DFT results

| Crystal | Space group | System | Method | Remark | Result |
|---|---|---|---|---|---|
| O2 Sn1(100) surface | P42/mnm, no. 136 | rutile-type structure, 19.0 Å slab, relaxed in the 1×1 cell, cut between atomic planes 0.53 Å apart, with O outermost on both sides, for the outermost O atom | r²SCAN | - | outward relaxation relative to the bulk-terminated position 0.13 angstrom; in-plane displacement from the bulk position 0.26 angstrom; QTAIM atomic charge -1.16 e; minimum O-Sn distance 1.999 angstrom |
| C1 Hf1(111) surface | Fm-3m, no. 225 | 16.1 Å slab, relaxed in the 1×1 cell, cut between atomic planes 1.34 Å apart, with Hf outermost on one side and C on the other, on the side cut with Hf outermost, for the outermost Hf atom | r²SCAN | r2SCAN probably overstates the clean faces' magnetism; may depend on the slab's thickness | outward relaxation relative to the bulk-terminated position -0.12 angstrom; in-plane displacement from the bulk position 0.00 angstrom; QTAIM atomic charge 1.25 e; minimum Hf-C distance 2.217 angstrom; site-resolved magnetic moment 0.70 μB |
| Pt | Fm-3m | kink in the A step (close-packed, with a square microfacet) on the (111) surface, unreconstructed, from the vicinal (9 7 13) surface with kinks 6.9 Å apart and terraces 9.3 Å wide, for the Pt atom with 8 neighbours within 3.32 Å | GGA-PBEsol | - | z − z_bulk (z along the outward normal of the vicinal surface) -0.12 angstrom; average bond length change relative to bulk -1.2 %; centroid of the occupied d-projected DOS with respect to EF -2.71 eV |
| N1 Ti1 | Fm-3m, no. 225 | open ledge along [11-2] on the (111) surface terminated by the Ti layer, unreconstructed, one layer high, from the vicinal (375) surface with terraces 7.4 Å wide, lowest-energy edge termination in PBEsol at midway chemical potentials, whose least coordinated atom is Ti with 3 neighbours, with 1 more N atom per period than the crystal and its terraces would have, for the Ti atom with 5 neighbours within 2.53 Å | GGA-PBEsol | - | z − z_bulk (z along the outward normal of the vicinal surface) -0.07 angstrom; average bond length change relative to bulk -1.3 %; centroid of the occupied d-projected DOS with respect to EF -3.28 eV |
| Y(01-12) surface | P63/mmc, no. 194 | 17.0 Å slab, relaxed in the 1×1 cell, cut between atomic planes 1.42 Å apart, for the outermost Y atom | r²SCAN | a lower, probably false magnetic state was set aside | outward relaxation relative to the bulk-terminated position -0.18 angstrom; in-plane displacement from the bulk position 0.29 angstrom; nearest-neighbour Y-Y distance 3.437 angstrom |
| Co1 Si2 | - | [11-2]-oriented open step edge on the (111) face, fluorite structure, unreconstructed, terrace ending in a whole Si-Co-Si layer, one layer high, from the vicinal (597) surface with terraces 13.2 Å wide, second lowest-energy edge termination in PBEsol at midway chemical potentials, whose least coordinated atom is Si with 5 neighbours, stoichiometric, mean over the Si atoms with 6 neighbours within 2.76 Å | GGA-PBEsol | - | z − z_bulk (z along the outward normal of the vicinal surface) -0.14 angstrom; average bond length change relative to bulk -2.1 % |
| Si2 Zr1(100) surface | Cmcm, no. 63 | C49 structure, axes c < a < b, 16.6 Å slab, relaxed in the 1×1 cell, a cut that shares one atomic plane's atoms between the two sides, with 1 Zr and 1 Si per cell outermost on one side and 1 Zr and 3 Si per cell on the other, on the side cut with 1 Zr and 3 Si per cell outermost, for the Si atom 0.24 Å below the outermost atom | r²SCAN | r2SCAN probably overstates the clean faces' magnetism | outward relaxation relative to the bulk-terminated position 0.04 angstrom; in-plane displacement from the bulk position 1.85 angstrom; QTAIM atomic charge -0.37 e; nearest-neighbour Si-Si distance 2.333 angstrom; site-resolved magnetic moment 0.00 μB |
| BeTe | F-43m | (111) surface, 19.6 Å slab, relaxed in the 1×1 cell, cut between atomic planes 2.45 Å apart, with Be outermost on one side and Te on the other, on the side cut with Te outermost, for the Be atom 0.96 Å below the outermost atom | r²SCAN | may depend on the slab's thickness | outward relaxation relative to the bulk-terminated position 0.04 angstrom; in-plane displacement from the bulk position 0.00 angstrom; QTAIM atomic charge 1.50 e; minimum Be-Te distance 2.47 angstrom; site-resolved magnetic moment 0.00 μB |
| CdTe | F-43m | (100) surface, 19.7 Å slab, relaxed in the 1×1 cell, cut between atomic planes 1.64 Å apart, with Te outermost on one side and Cd on the other, on the side cut with Cd outermost, for the Te atom 0.14 Å below the outermost atom | r²SCAN | the clean faces are a reconstruction, which may need heat to form; may depend on the slab's thickness | outward relaxation relative to the bulk-terminated position 0.32 angstrom; in-plane displacement from the bulk position 0.03 angstrom; QTAIM atomic charge -0.60 e; minimum Te-Cd distance 2.935 angstrom; site-resolved magnetic moment 0.00 μB |
| Ta | Im-3m, no. 229 | kink in a step parallel to the [1-11] direction on the (110) facet, unreconstructed, from the vicinal (15 10 -3) surface with kinks 10.4 Å apart and terraces 9.1 Å wide, for the Ta atom with 13 neighbours within 3.41 Å | GGA-PBEsol | - | z − z_bulk (z along the outward normal of the vicinal surface) -0.09 angstrom; average bond length change relative to bulk -1.1 %; centroid of the occupied d-projected DOS with respect to EF -1.84 eV |
| O2 Si1(101) surface | P41212, no. 92 | α-cristobalite structure, 16.1 Å slab, relaxed in the 1×1 cell, cut between atomic planes 0.43 Å apart, with O outermost on both sides, for the O atom 1.15 Å below the outermost atom | r²SCAN | may depend on the slab's thickness; the slab may have begun to change phase, so it may depend on the thickness; the clean faces are a reconstruction, which may need heat to form | outward relaxation relative to the bulk-terminated position 0.01 angstrom; in-plane displacement from the bulk position 1.43 angstrom; QTAIM atomic charge -1.63 e; minimum O-Si distance 1.614 angstrom |
| In1 P1(111) surface | F-43m, no. 216 | 20.5 Å slab, relaxed in the 1×1 cell, cut between atomic planes 2.56 Å apart, with In outermost on one side and P on the other, on the side cut with In outermost, for the P atom 0.82 Å below the outermost atom | r²SCAN | may depend on the slab's thickness | outward relaxation relative to the bulk-terminated position 0.04 angstrom; in-plane displacement from the bulk position 0.00 angstrom; QTAIM atomic charge -0.92 e; minimum P-In distance 2.547 angstrom; site-resolved magnetic moment 0.04 μB |
| Ni | Fm-3m, no. 225 | A-type step on the (111) surface, unreconstructed, one layer high, from the vicinal (223) surface with terraces 9.9 Å wide, for the Ni atom with 10 neighbours within 2.94 Å | GGA-PBEsol | - | z − z_bulk (z along the outward normal of the vicinal surface) 0.06 angstrom; average bond length change relative to bulk 0.0 %; centroid of the occupied d-projected DOS with respect to EF -1.87 eV; site-resolved magnetic moment 0.67 μB |
| Al | Fm-3m, no. 225 | kink in the A-type step on the (111) surface, unreconstructed, from the vicinal (9 7 13) surface with kinks 7.1 Å apart and terraces 9.5 Å wide, for the Al atom with 8 neighbours within 3.41 Å | GGA-PBEsol | - | z − z_bulk (z along the outward normal of the vicinal surface) -0.02 angstrom; average bond length change relative to bulk -0.3 % |
| C1 Si1(10-10) surface | P63mc, no. 186 | 6H polytype, 16.0 Å slab, relaxed in the 1×1 cell, a cut that shares one atomic plane's atoms between the two sides, with Si and C outermost on both sides, for the Si atom 0.12 Å below the outermost atom | r²SCAN | may depend on the slab's thickness | outward relaxation relative to the bulk-terminated position -0.22 angstrom; in-plane displacement from the bulk position 0.11 angstrom; QTAIM atomic charge 2.48 e; minimum Si-C distance 1.716 angstrom; site-resolved magnetic moment 0.00 μB |
| O3 Sr1 Ti1(111) surface | Pm-3m, no. 221 | cubic perovskite structure, 15.8 Å slab, relaxed in the 1×1 cell, a cut that shares one atomic plane's atoms between the two sides, with O outermost on one side and Sr and O on the other, on the side cut with O outermost, for the O atom 1.67 Å below the outermost atom | r²SCAN | in r2SCAN the structure is unstable, or nearly so, even before it's strained; may depend on the slab's thickness | outward relaxation relative to the bulk-terminated position 0.35 angstrom; in-plane displacement from the bulk position 0.27 angstrom; QTAIM atomic charge -1.28 e; minimum O-Ti distance 1.867 angstrom |
| Si2 V1(10-11) surface | P6222, no. 180 | C40 structure, 16.7 Å slab, relaxed in the 1×1 cell, a corrugated cut whose sides interlock by 0.03 Å, with Si outermost on both sides, for the outermost Si atom | r²SCAN | r2SCAN probably overstates the clean faces' magnetism | outward relaxation relative to the bulk-terminated position -0.11 angstrom; in-plane displacement from the bulk position 0.66 angstrom; QTAIM atomic charge -0.32 e; nearest-neighbour Si-Si distance 2.35 angstrom |
| TiSi2 | P6222 | (01-12) surface, C40 structure, 15.3 Å slab, relaxed in the 1×1 cell, cut between atomic planes 0.44 Å apart, with 1 Si per cell outermost on one side and 2 Si per cell on the other, on the side cut with 2 Si per cell outermost, for the Ti atom 0.70 Å below the outermost atom | r²SCAN | r2SCAN probably overstates the clean faces' magnetism | outward relaxation relative to the bulk-terminated position 0.07 angstrom; in-plane displacement from the bulk position 0.19 angstrom; QTAIM atomic charge 1.25 e; minimum Ti-Si distance 2.569 angstrom |
| Te1 Zn1(111) surface | F-43m, no. 216 | 21.2 Å slab, relaxed in the 1×1 cell, cut between atomic planes 2.65 Å apart, with Zn outermost on one side and Te on the other, on the side cut with Zn outermost, for the outermost Te atom | r²SCAN | may depend on the slab's thickness | outward relaxation relative to the bulk-terminated position 0.18 angstrom; in-plane displacement from the bulk position 0.04 angstrom; QTAIM atomic charge -0.54 e; minimum Te-Zn distance 2.585 angstrom |
| W | Im-3m, no. 229 | kink in a step parallel to the [1-11] direction on the (110) facet, unreconstructed, from the vicinal (17 14 -5) surface with kinks 11.8 Å apart and terraces 9.2 Å wide, for the W atom with 7 neighbours within 3.28 Å | GGA-PBEsol | - | z − z_bulk (z along the outward normal of the vicinal surface) -0.24 angstrom; average bond length change relative to bulk -4.1 %; centroid of the occupied d-projected DOS with respect to EF -2.16 eV |
| Al1 Sb1(111) surface | F-43m, no. 216 | 21.4 Å slab, relaxed in the 1×1 cell, cut between atomic planes 2.67 Å apart, with Al outermost on one side and Sb on the other, on the side cut with Al outermost, for the Al atom 1.02 Å below the outermost atom | r²SCAN | the clean faces are a reconstruction, which may need heat to form; may depend on the slab's thickness | outward relaxation relative to the bulk-terminated position -1.80 angstrom; in-plane displacement from the bulk position 0.01 angstrom; QTAIM atomic charge 1.26 e; minimum Al-Sb distance 2.719 angstrom; site-resolved magnetic moment 0.06 μB |
| Zn(11-20) surface | P63/mmc, no. 194 | 15.7 Å slab, relaxed in the 1×1 cell, cut between atomic planes 1.30 Å apart, on one of the slab's two faces, for the Zn atom 0.91 Å below the outermost atom | r²SCAN | may depend on the slab's thickness | perpendicular relaxation δz with respect to the bulk site (positive outwards, minimum of 2 distinct values) 0.15 angstrom; surface-normal relaxation from the bulk site, positive outward, greater of 2 distinct values 0.16 angstrom; in-plane displacement from the bulk position, smallest of 2 distinct values 0.46 angstrom; Δr∥ from the bulk site, the larger of its 2 distinct values 0.50 angstrom; QTAIM atomic charge -0.01 e; nearest-neighbour Zn-Zn distance 2.474 angstrom |
| C1 Ti1(211) surface | Fm-3m, no. 225 | 15.9 Å slab, relaxed in the 1×1 cell, a cut that shares one atomic plane's atoms between the two sides, with C outermost on one side and Ti on the other, on the side cut with C outermost, for the C atom 0.44 Å below the outermost atom | r²SCAN | may depend on the slab's thickness; r2SCAN probably overstates the clean faces' magnetism; the clean faces are a reconstruction, which may need heat to form | outward relaxation relative to the bulk-terminated position 0.12 angstrom; in-plane displacement from the bulk position 0.30 angstrom; QTAIM atomic charge -0.70 e; nearest-neighbour C-C distance 1.286 angstrom; site-resolved magnetic moment 0.00 μB |
| B1 N1(111) surface | F-43m, no. 216 | 18.8 Å slab, relaxed in the 1×1 cell, cut between atomic planes 1.56 Å apart, with B outermost on one side and N on the other, on the side cut with N outermost, for the B atom 0.01 Å below the outermost atom | r²SCAN | may depend on the slab's thickness; the slab has begun to turn into another phase | outward relaxation relative to the bulk-terminated position 1.38 angstrom; in-plane displacement from the bulk position 0.00 angstrom; QTAIM atomic charge 2.26 e; minimum B-N distance 1.474 angstrom; site-resolved magnetic moment 0.00 μB |
| N1 Sc1(100) surface | Fm-3m, no. 225 | 15.7 Å slab, relaxed in the 1×1 cell, cut between atomic planes 2.25 Å apart, with Sc and N outermost on both sides, for the Sc atom 0.01 Å below the outermost atom | r²SCAN | - | outward relaxation relative to the bulk-terminated position -0.06 angstrom; in-plane displacement from the bulk position 0.00 angstrom; QTAIM atomic charge 1.87 e; minimum Sc-N distance 2.178 angstrom |
| Ti5Si3 | P63/mcm | (0001) surface, Mn5Si3-type structure, 15.3 Å slab, relaxed in the 1×1 cell, cut between atomic planes 1.28 Å apart, with Ti outermost on one side and Ti and Si on the other, on the side cut with Ti outermost, for the Si atom 1.21 Å below the outermost atom | r²SCAN | r2SCAN probably overstates the clean faces' magnetism | outward relaxation relative to the bulk-terminated position 0.07 angstrom; in-plane displacement from the bulk position 0.01 angstrom; QTAIM atomic charge -1.94 e; minimum Si-Ti distance 2.565 angstrom; site-resolved magnetic moment 0.06 μB |
| PbSe | Fm-3m | (100) surface, 15.4 Å slab, relaxed in the 1×1 cell, cut between atomic planes 3.09 Å apart, with Pb and Se outermost on both sides, for the outermost Se atom | r²SCAN | - | outward relaxation relative to the bulk-terminated position -0.10 angstrom; in-plane displacement from the bulk position 0.00 angstrom; QTAIM atomic charge -0.95 e; minimum Se-Pb distance 2.928 angstrom |